Within r²SCAN on HSE06 geometries, an oxygen divacancy (V$_\text{O}$–V$_\text{O}$) in cubic Y$_{2}$O$_{3}$ (space group Ia-3, no. 206) (charge +1, spin 1/2, about C2 symmetry, nucleus: Y with 5 O at 2.18 to 2.30 Å, 3.62 Å from the atom with the most spin, mean of 2 alike) (remark: hardly checked against measurements for such a metal; the orbital term is left out, and may be large; the isotropic part lacks core polarization) is found to have an isotropic ⁸⁹Y hyperfine coupling a of -28.0 MHz and an axial ⁸⁹Y hyperfine coupling b (A∥ = a + 2b) of -5.33 MHz.